SevenNet-0 (machine-learned potential) predicts that TiNbO4 [P-4m2, #115] has a lowest Γ-point phonon frequency excluding acoustic modes (imaginary reported as negative) of 48.38 1/cm. CHGNet 0.3.0 (machine-learned potential) predicts that Cr2MoO9 [Cmmm, #65] has a lowest Γ-point phonon frequency excluding acoustic modes (imaginary reported as negative) of -337.3 1/cm. PET-MAD-S 1.6 (machine-learned potential) predicts that NaNO2 [Imm2] (+1.5% shear strain between [001] and [100]) has a lowest Γ-point phonon frequency excluding acoustic modes (imaginary reported as negative) of 127.1 1/cm. SevenNet-0 (machine-learned potential) gives IrCu3Al8 [C2] a lowest Γ-point phonon frequency excluding acoustic modes (imaginary reported as negative) of 48.90 1/cm. PET-OMat-S (machine-learned potential) gives Sn2Ge5C [P3m1] a lowest Γ-point phonon frequency excluding acoustic modes (imaginary reported as negative) of 37.64 1/cm. PBE gives NaMgAs [P4/nmm] (+2.4% biaxial strain in the (001) plane) a lowest Γ-point phonon frequency excluding acoustic modes (imaginary reported as negative) of 56.41 1/cm. PBE predicts that ordered Mg0.5Zn0.5O [R3m, #160] ((0001) biaxial strain, ε_∥ = +1.5%, ε_⊥ = 0) has a lowest Γ-point phonon frequency excluding acoustic modes (imaginary reported as negative) of 123.1 1/cm and an average high-frequency dielectric constant of 3.894. GFN1-xTB (tight binding) predicts that ordered Ge0.25Si0.75 [Pmn2_1, #31] has a lowest Γ-point phonon frequency excluding acoustic modes (imaginary reported as negative) of 82.15 1/cm. MACE-MPA-0 (machine-learned potential) predicts that Al3As2Sb [Imm2, #44] (uniaxial strain ∥ [010]: +2%) has a lowest Γ-point phonon frequency excluding acoustic modes (imaginary reported as negative) of 79.25 1/cm. PBE gives ScPb2SbO6 [P4/mmm, #123] a lowest Γ-point phonon frequency excluding acoustic modes (imaginary reported as negative) of -134.0 1/cm. PET-MAD-S 1.6+D3(BJ) (machine-learned potential) gives platinous oxide [P4_2/mmc, #131] (at the lattice parameters of PdO) a lowest Γ-point phonon frequency excluding acoustic modes (imaginary reported as negative) of 150.6 1/cm. PW91 gives wurtzite SiGe [P63mc] (+2.4% biaxial strain in the (10-10) plane) a lowest Γ-point phonon frequency excluding acoustic modes (imaginary reported as negative) of 75.31 1/cm. LAK gives hexagonal indium mononitride a lowest Γ-point phonon frequency excluding acoustic modes (imaginary reported as negative) of 56.85 1/cm. PET-MAD-S 1.6 (machine-learned potential) gives In3Ga4As7 [R3m] a lowest Γ-point phonon frequency excluding acoustic modes (imaginary reported as negative) of 28.92 1/cm. r2SCAN predicts that KYS2 [R-3m] (+3% biaxial strain in the (0001) plane) has a lowest Γ-point phonon frequency excluding acoustic modes (imaginary reported as negative) of 103.1 1/cm, an average high-frequency dielectric constant of 4.366, a static refractive index n(0) averaged over directions of 2.089 and a double refraction (n_e − n_o) of -0.262. MACE-MPA-0 (machine-learned potential) gives Pb3HfNb2O9 [Cmmm] a lowest Γ-point phonon frequency excluding acoustic modes (imaginary reported as negative) of -60.09 1/cm.